Computed values

formula, symmetry, system, method, remark, result
NbN, Fm-3m, "in shear on (110) along [001], other stresses relaxed", PBEsol, "in r2SCAN the structure is unstable, or nearly so, even before it's strained", τ_true(γ = 17.5%) 11.6 GPa; τ_true(γ = 21%) 13.7 GPa; τ_true(γ = 24.5%) 17.1 GPa; τ_true(γ = 28%) 21.4 GPa; τ_true(γ = 31.5%) 27.0 GPa; τ_true(γ = 35%) 33.5 GPa
platinum silicide, "Pnma, #62", "MnP-type structure, axes b < a < c, in shear on (010) along [100], other stresses relaxed", RPBE, "in r2SCAN the structure is unstable, or nearly so, even before it's strained; the structure may change to another form before the highest stress", τ_true(γ = 31.5%) 5.77 GPa; τ_true(γ = 35%) 6.08 GPa; τ_true(γ = 38.5%) 6.37 GPa; τ_true(γ = 39.4%) 6.38 GPa
titanium diboride, "P6/mmm, #191", "AlB2-type structure, in shear on (10-10) along [-12-10], other stresses relaxed", PBEsol, -, τ_true(γ = 35%) 59.0 GPa
indium phosphide, "P6_3mc, #186", "wurtzite structure, in shear on (10-10) along [-12-10], other stresses relaxed", RPBE, -, τ_true(γ = 21%) 4.87 GPa; τ_true(γ = 24.5%) 5.17 GPa; τ_true(γ = 28%) 5.33 GPa; τ_true(γ = 31.5%) 5.32 GPa; τ_true(γ = 35%) 4.92 GPa
molybdenum disilicide, "P6_222, #180", "C40 structure, in shear on (11-21) along [1-100], other stresses relaxed", RPBE, "treated as a metal, though r2SCAN gives it a small gap", τ_true(γ = 1.4%) 2.24 GPa; τ_true(γ = 3.5%) 5.54 GPa; τ_true(γ = 7%) 10.7 GPa; τ_true(γ = 10.5%) 15.1 GPa; τ_true(γ = 14%) 18.6 GPa; τ_true(γ = 17.5%) 20.7 GPa
intermetallic Cu3Sn, "Pmmn, #59", "D0a structure, axes b < c < a, in shear on (010) along [001], other stresses relaxed", RPBE, -, τ_true(γ = 1.4%) 0.62 GPa; τ_true(γ = 3.5%) 1.50 GPa; τ_true(γ = 7%) 2.76 GPa; τ_true(γ = 8.8%) 3.27 GPa; τ_true(γ = 10.5%) 3.64 GPa; τ_true(γ = 12.1%) 3.76 GPa
beryllium telluride, "F-43m, #216", "in shear on (111) along [1-10], other stresses relaxed", RPBE, -, τ_true(γ = 1.4%) 0.47 GPa; τ_true(γ = 3.5%) 1.17 GPa; τ_true(γ = 7%) 2.30 GPa; τ_true(γ = 10.5%) 3.35 GPa; τ_true(γ = 14%) 4.29 GPa; τ_true(γ = 17.5%) 5.10 GPa
intermetallic Ni3Sn4, "C2/m, #12", "Ni3Sn4-type structure, axes b < c < a, β = 105°, in shear on (001) along [010], other stresses relaxed", RPBE, -, τ_true(γ = 1.4%) 0.76 GPa; τ_true(γ = 3.5%) 1.89 GPa; τ_true(γ = 7%) 3.69 GPa; τ_true(γ = 10.5%) 5.30 GPa; τ_true(γ = 14%) 6.64 GPa; τ_true(γ = 16.3%) 7.21 GPa
zinc selenide, "F-43m, #216", "in shear on (111) along [11-2], other stresses relaxed", PBEsol, -, τ_true(γ = 21%) 3.07 GPa; τ_true(γ = 24.5%) 3.32 GPa; τ_true(γ = 28%) 3.54 GPa; τ_true(γ = 31.5%) 3.72 GPa; τ_true(γ = 35%) 3.89 GPa; τ_true(γ = 38.5%) 4.05 GPa